SrCuZnGe2 (I-4m2), +0.75% biaxial strain in the (001) plane by PBEsol (remark: doubtful) => mean in-plane stress σ_∥ (positive = tensile) 1.116 GPa
hexagonal gallium mononitride, under biaxial strain of +4.5% in the (0001) plane, other dimensions fixed by PBEsol (remark: doubtful) => mean in-plane stress σ_∥ (positive = tensile) 17.01 GPa